Computed values

ZrCO4 (I4_1/amd)
functional: r²SCAN+rVV10
magnetic moment per atom: 0.00 μB per atom

SnHfZn2N4 (I-4)
functional: r²SCAN+rVV10
formation energy: -0.62 eV/atom

NiBBi (P21/m)
functional: r²SCAN+rVV10
volume per atom: 16.1 A^3/atom

Ruddlesden-Popper Sr2ZrO4 (I4/mmm)
functional: DFT (r2SCAN)
rigidity modulus: 73 GPa
modulus of elasticity in tension: 184 GPa

In2Ge2Te5 (P-31m)
functional: r²SCAN+rVV10
volume per atom: 31.4 A^3/atom

Cs2SbCl6 (102) (I4_1/amd)
functional: DFT (r2SCAN)
specific surface energy: 0.12 J m-2

Tc3W4MnCs4O18F6 (P1)
functional: r²SCAN+U
remark: the magnetic order is undecided
largest atom-resolved magnetic moment: 4.21 μB
magnetic polarization J: 0.21 T
abs(P(EF)): 99 %

aluminium antimonide (110)
functional: r²SCAN+rVV10
specific surface energy: 0.76 J m-2